Simulation summary

When CsCl-type IrAl(110) with an ordered adlayer of one H atom per primitive surface cell (1×1 lateral periodicity) is calculated with r2SCAN (remark: not checked against measurements; the layer's order was imposed; the layer has no moiré or disorder to scatter from), the interband reflection fraction for electrons is 0.01.
When Si-terminated C40 NbSi2(10-11) with a flat, clean surface (cut with its top layer 0.50 Å above the next (Nb/Si) layer, primitive surface cell) is calculated with r2SCAN (remark: not checked against measurements), the interband reflection fraction for electrons is 0.17.